When Cs₂TlCuGeTe₄ [P2₁2₁2₁] (temperature: 300) is calculated with Boltzmann equation in r2SCAN, the mean fractional phonon linewidth at T = 300 K from r²SCAN Boltzmann transport calculations is 11.13 %.
When PdPtSe2 [P42/m] (temperature: 300, grain: 50) is calculated with Boltzmann equation in r2SCAN, the mean fractional phonon linewidth at T = 300 K from r²SCAN Boltzmann transport calculations is 0.52 % and the off-diagonal share of the lattice thermal conductivity at 300 K from r2SCAN Boltzmann transport is 1.01 %.